Mg2Co2Ga3 [C2/m, no. 12] (-1% biaxial strain in the (001) plane) was studied in r²SCAN, where its longest Ga–neighbour distance in the first coordination sphere equals 3.124 Å and its strain component in the direction normal to (001) equals 0.906 %. Within HSE, Sc2InGaN4 [Ima2] (at 5 GPa) is found to have a longest Ga–neighbour distance in the first coordination sphere of 2.002 Å and a relative volume variation of -3.008 %. Within r²SCAN, Zn2In2GaGe [P1, no. 1] (+0.8% biaxial strain in the (001) plane) is found to have a longest Ga–neighbour distance in the first coordination sphere of 2.754 Å and a strain component in the direction normal to (001) of -0.556 %. InGaSbAs [Cm, no. 8] (at 2 GPa) was studied in r²SCAN, where its longest Ga–neighbour distance in the first coordination sphere equals 2.685 Å and its relative volume variation equals -3.364 %.